Formula	Case	Functional	Result
C11b Zr2Pd	r2SCAN structure	LAK	mean Fermi velocity vF 5.44 ×10⁵ m/s
atomic H on Cl-precovered Mo(110) (5.3 Cl/nm²)	1.12 nm² cell	rev-vdW-DF2	net QTAIM charge on the adsorbate -0.42 e; adsorption-induced work function change 0.02 eV; highest harmonic vibrational frequency of the adsorbate 1278 cm⁻¹